crystal	space group	system	method	result
Pb7SnTe8	Fm-3m	-	AM05	V/N 33.5 Å3/atom
ordered Fe5Al0.5Ga2.5	Immm, no. 71	-	PET-OMat-S (machine-learned potential)	lowest zone-centre optic mode frequency (negative when imaginary) 90.90 cm-1
MnFe4PdPt2	Pmmm, no. 47	-	PBEsol+DMFT	largest screened d-shell local moment in the paramagnetic phase 3.574 Bohr magnetons; largest instantaneous d-shell magnetic moment 3.736 Bohr magnetons
CoNi6Sb	P4/mmm	-0.5% biaxial strain in the (110) plane	PET-OMat-S (machine-learned potential)	V/N 11.8 Å3/atom